Relaxed structures from a DFT study of these cases:
- an antiparallel bilayer of CdI2-type ZnI2 in AbC AcB stacking; sites lettered from the bottom, anions in capitals
- an antiparallel bilayer of CdI2-type ZnI2 midway between AbC AcB and AbC BaC stacking; sites lettered from the bottom, anions in capitals
- an antiparallel bilayer of CdI2-type ZnI2 in AbC CbA stacking; sites lettered from the bottom, anions in capitals
- an antiparallel bilayer of CdI2-type ZnI2 sliding from AbC AcB to AbC BaC stacking; sites lettered from the bottom, anions in capitals
- an antiparallel bilayer of CdI2-type ZnI2 with its upper layer shifted 1/6 of the cell's long diagonal from AbC CbA stacking; sites lettered from the bottom, anions in capitals
- an antiparallel bilayer of CdI2-type ZnI2 with its upper layer shifted 5/12 of the cell's long diagonal from AbC CbA stacking; sites lettered from the bottom, anions in capitals

They can include metastable forms, forms that only their symmetry keeps from distorting, and reference structures, such as a clean host or a free molecule. Many lattices were held, and may come from another functional.

A free-standing sheet (2 I and 1 Zn atoms), relaxed in r2SCAN+rVV10 with the lattice free:
3
Lattice="3.4931 -2.0167 0 3.4931 2.0167 0 0 0 18" pbc="T T F"
I 0 0 7.378
Zn 2.329 0 9
I 4.657 0 10.622

A free-standing sheet (4 I and 2 Zn atoms), relaxed in r2SCAN+rVV10:
6
Lattice="3.4931 -2.0167 0 3.4931 2.0167 0 0 0 24" pbc="T T F"
I 0 0 6.631
Zn 2.329 0 8.253
I 4.657 0 9.876
I 4.657 0 14.124
Zn 2.329 0 15.747
I 0 0 17.369

A free-standing sheet (4 I and 2 Zn atoms), relaxed in r2SCAN+rVV10 with the layers' lateral shift held:
6
Lattice="3.4931 -2.0167 0 3.4931 2.0167 0 0 0 24" pbc="T T F"
I 0.018 0 6.791
Zn 2.35 0 8.412
I 4.618 0 10.038
I 5.858 0 13.962
Zn 3.468 0 15.588
I 1.153 0 17.209

A free-standing sheet (4 I and 2 Zn atoms), relaxed in r2SCAN+rVV10:
6
Lattice="3.4931 -2.0167 0 3.4931 2.0167 0 0 0 24" pbc="T T F"
I 0 0 6.964
Zn 2.329 0 8.586
I 4.657 0 10.209
I 0 0 13.792
Zn 4.657 0 15.414
I 2.329 0 17.035

A free-standing sheet (4 I and 2 Zn atoms), relaxed in r2SCAN+rVV10 with the layers' lateral shift held:
6
Lattice="3.4931 -2.0167 0 3.4931 2.0167 0 0 0 24" pbc="T T F"
I 6.98 0 6.934
Zn 2.308 0 8.556
I 4.685 0 10.18
I 0.571 0 13.82
Zn 5.254 0 15.444
I 2.909 0 17.065

A free-standing sheet (4 I and 2 Zn atoms), relaxed in r2SCAN+rVV10 with the layers' lateral shift held:
6
Lattice="3.4931 -2.0167 0 3.4931 2.0167 0 0 0 24" pbc="T T F"
I 0 0 6.914
Zn 2.312 0 8.536
I 4.674 0 10.159
I 1.181 0 13.841
Zn 5.806 0 15.464
I 3.493 0 17.086

A free-standing sheet (2 I and 1 Zn atoms), relaxed in r2SCAN+rVV10:
3
Lattice="3.4931 -2.0167 0 3.4931 2.0167 0 0 0 24" pbc="T T F"
I 0 0 10.378
Zn 2.329 0 12
I 4.657 0 13.622

A free-standing sheet (2 I and 1 Zn atoms), relaxed in r2SCAN+rVV10:
3
Lattice="3.4686 -2.0167 0 3.4686 2.0167 0 0 0 18" pbc="T T F"
I 0.006 0 7.373
Zn 2.312 0 9
I 4.619 0 10.627

A free-standing sheet (2 I and 1 Zn atoms), relaxed in r2SCAN+rVV10:
3
Lattice="3.5176 -2.0167 0 3.5176 2.0167 0 0 0 18" pbc="T T F"
I 7.027 0 7.382
Zn 2.345 0 9
I 4.698 0 10.618

A free-standing sheet (2 I and 1 Zn atoms), relaxed in rev-vdW-DF2 with the lattice free:
3
Lattice="3.4985 -2.0199 0 3.4985 2.0199 0 0 0 18" pbc="T T F"
I 0 0 7.364
Zn 2.332 0 9
I 4.665 0 10.636

A free-standing sheet (4 I and 2 Zn atoms), relaxed in rev-vdW-DF2:
6
Lattice="3.4985 -2.0199 0 3.4985 2.0199 0 0 0 24" pbc="T T F"
I 0 0 6.643
Zn 2.332 0 8.279
I 4.665 0 9.917
I 4.665 0 14.083
Zn 2.332 0 15.721
I 0 0 17.357

A free-standing sheet (4 I and 2 Zn atoms), relaxed in rev-vdW-DF2 with the layers' lateral shift held:
6
Lattice="3.4985 -2.0199 0 3.4985 2.0199 0 0 0 24" pbc="T T F"
I 0.03 0 6.792
Zn 2.345 0 8.427
I 4.622 0 10.068
I 5.866 0 13.932
Zn 3.486 0 15.573
I 1.144 0 17.208

A free-standing sheet (4 I and 2 Zn atoms), relaxed in rev-vdW-DF2:
6
Lattice="3.4985 -2.0199 0 3.4985 2.0199 0 0 0 24" pbc="T T F"
I 0 0 6.979
Zn 2.332 0 8.615
I 4.665 0 10.253
I 0 0 13.747
Zn 4.665 0 15.385
I 2.332 0 17.02

A free-standing sheet (4 I and 2 Zn atoms), relaxed in rev-vdW-DF2 with the layers' lateral shift held:
6
Lattice="3.4985 -2.0199 0 3.4985 2.0199 0 0 0 24" pbc="T T F"
I 6.98 0 6.952
Zn 2.323 0 8.588
I 4.69 0 10.226
I 0.575 0 13.774
Zn 5.25 0 15.412
I 2.921 0 17.047

A free-standing sheet (4 I and 2 Zn atoms), relaxed in rev-vdW-DF2 with the layers' lateral shift held:
6
Lattice="3.4985 -2.0199 0 3.4985 2.0199 0 0 0 24" pbc="T T F"
I 6.99 0 6.917
Zn 2.329 0 8.552
I 4.675 0 10.191
I 1.176 0 13.809
Zn 5.828 0 15.448
I 3.491 0 17.083

A free-standing sheet (2 I and 1 Zn atoms), relaxed in rev-vdW-DF2:
3
Lattice="3.4985 -2.0199 0 3.4985 2.0199 0 0 0 24" pbc="T T F"
I 0 0 10.364
Zn 2.332 0 12
I 4.665 0 13.636

A free-standing sheet (2 I and 1 Zn atoms), relaxed in rev-vdW-DF2:
3
Lattice="3.474 -2.0199 0 3.474 2.0199 0 0 0 18" pbc="T T F"
I 0.005 0 7.359
Zn 2.316 0 9
I 4.627 0 10.641

A free-standing sheet (2 I and 1 Zn atoms), relaxed in rev-vdW-DF2:
3
Lattice="3.523 -2.0199 0 3.523 2.0199 0 0 0 18" pbc="T T F"
I 7.039 0 7.368
Zn 2.349 0 9
I 4.705 0 10.632

A free-standing sheet (2 I and 1 Zn atoms), relaxed in optB86b-vdW with the lattice free:
3
Lattice="3.4899 -2.0149 0 3.4899 2.0149 0 0 0 18" pbc="T T F"
I 0 0 7.365
Zn 2.327 0 9
I 4.653 0 10.635

A free-standing sheet (4 I and 2 Zn atoms), relaxed in optB86b-vdW:
6
Lattice="3.4899 -2.0149 0 3.4899 2.0149 0 0 0 24" pbc="T T F"
I 0 0 6.65
Zn 2.327 0 8.285
I 4.653 0 9.923
I 4.653 0 14.077
Zn 2.327 0 15.715
I 0 0 17.35

A free-standing sheet (4 I and 2 Zn atoms), relaxed in optB86b-vdW with the layers' lateral shift held:
6
Lattice="3.4899 -2.0149 0 3.4899 2.0149 0 0 0 24" pbc="T T F"
I 0.031 0 6.803
Zn 2.34 0 8.438
I 4.61 0 10.078
I 5.852 0 13.922
Zn 3.477 0 15.562
I 1.141 0 17.197

A free-standing sheet (4 I and 2 Zn atoms), relaxed in optB86b-vdW:
6
Lattice="3.4899 -2.0149 0 3.4899 2.0149 0 0 0 24" pbc="T T F"
I 0 0 6.98
Zn 2.327 0 8.616
I 4.653 0 10.253
I 0 0 13.747
Zn 4.653 0 15.385
I 2.327 0 17.019

A free-standing sheet (4 I and 2 Zn atoms), relaxed in optB86b-vdW with the layers' lateral shift held:
6
Lattice="3.4899 -2.0149 0 3.4899 2.0149 0 0 0 24" pbc="T T F"
I 6.964 0 6.953
Zn 2.319 0 8.589
I 4.677 0 10.226
I 0.574 0 13.775
Zn 5.237 0 15.411
I 2.913 0 17.046

A free-standing sheet (4 I and 2 Zn atoms), relaxed in optB86b-vdW with the layers' lateral shift held:
6
Lattice="3.4899 -2.0149 0 3.4899 2.0149 0 0 0 24" pbc="T T F"
I 6.973 0 6.921
Zn 2.323 0 8.555
I 4.663 0 10.194
I 1.173 0 13.806
Zn 5.813 0 15.445
I 3.483 0 17.079

A free-standing sheet (2 I and 1 Zn atoms), relaxed in optB86b-vdW:
3
Lattice="3.4899 -2.0149 0 3.4899 2.0149 0 0 0 24" pbc="T T F"
I 0 0 10.365
Zn 2.327 0 12
I 4.653 0 13.635

A free-standing sheet (2 I and 1 Zn atoms), relaxed in optB86b-vdW:
3
Lattice="3.4654 -2.0149 0 3.4654 2.0149 0 0 0 18" pbc="T T F"
I 0.005 0 7.36
Zn 2.31 0 9
I 4.616 0 10.64

A free-standing sheet (2 I and 1 Zn atoms), relaxed in optB86b-vdW:
3
Lattice="3.5143 -2.0149 0 3.5143 2.0149 0 0 0 18" pbc="T T F"
I 7.023 0 7.369
Zn 2.343 0 9
I 4.692 0 10.631

A free-standing sheet (2 I and 1 Zn atoms), relaxed in LDA with the lattice free:
3
Lattice="3.4132 -1.9706 0 3.4132 1.9706 0 0 0 18" pbc="T T F"
I 0 0 7.399
Zn 2.275 0 9
I 4.551 0 10.601

A free-standing sheet (4 I and 2 Zn atoms), relaxed in LDA:
6
Lattice="3.4132 -1.9706 0 3.4132 1.9706 0 0 0 24" pbc="T T F"
I 0 0 6.736
Zn 2.275 0 8.337
I 4.551 0 9.94
I 4.551 0 14.06
Zn 2.275 0 15.663
I 0 0 17.264

A free-standing sheet (4 I and 2 Zn atoms), relaxed in LDA with the layers' lateral shift held:
6
Lattice="3.4132 -1.9706 0 3.4132 1.9706 0 0 0 24" pbc="T T F"
I 0.018 0 6.886
Zn 2.284 0 8.486
I 4.525 0 10.091
I 5.709 0 13.909
Zn 3.406 0 15.514
I 1.125 0 17.113

A free-standing sheet (4 I and 2 Zn atoms), relaxed in LDA:
6
Lattice="3.4132 -1.9706 0 3.4132 1.9706 0 0 0 24" pbc="T T F"
I 0 0 7.112
Zn 2.275 0 8.712
I 4.551 0 10.316
I 0 0 13.684
Zn 4.551 0 15.288
I 2.275 0 16.888

A free-standing sheet (4 I and 2 Zn atoms), relaxed in LDA with the layers' lateral shift held:
6
Lattice="3.4132 -1.9706 0 3.4132 1.9706 0 0 0 24" pbc="T T F"
I 6.813 0 7.071
Zn 2.268 0 8.671
I 4.571 0 10.276
I 0.565 0 13.724
Zn 5.122 0 15.329
I 2.847 0 16.929

A free-standing sheet (4 I and 2 Zn atoms), relaxed in LDA with the layers' lateral shift held:
6
Lattice="3.4132 -1.9706 0 3.4132 1.9706 0 0 0 24" pbc="T T F"
I 6.819 0 7.043
Zn 2.272 0 8.643
I 4.561 0 10.247
I 1.148 0 13.753
Zn 5.685 0 15.357
I 3.406 0 16.957

A free-standing sheet (2 I and 1 Zn atoms), relaxed in LDA:
3
Lattice="3.4132 -1.9706 0 3.4132 1.9706 0 0 0 24" pbc="T T F"
I 0 0 10.399
Zn 2.275 0 12
I 4.551 0 13.601

A free-standing sheet (2 I and 1 Zn atoms), relaxed in LDA:
3
Lattice="3.3893 -1.9706 0 3.3893 1.9706 0 0 0 18" pbc="T T F"
I 0.001 0 7.395
Zn 2.26 0 9
I 4.518 0 10.605

A free-standing sheet (2 I and 1 Zn atoms), relaxed in LDA:
3
Lattice="3.4371 -1.9706 0 3.4371 1.9706 0 0 0 18" pbc="T T F"
I 6.873 0 7.404
Zn 2.291 0 9
I 4.584 0 10.596

A free-standing sheet (4 I and 2 Zn atoms), relaxed in r2SCAN+rVV10 with the layers' lateral shift held:
6
Lattice="3.4931 -2.0167 0 3.4931 2.0167 0 0 0 24" pbc="T T F"
I 3.493 1.996 6.861
Zn 2.319 -0.01 8.483
I 4.667 0.03 10.106
I 1.174 0.474 13.894
Zn 5.812 0.514 15.517
I 3.493 0.525 17.139
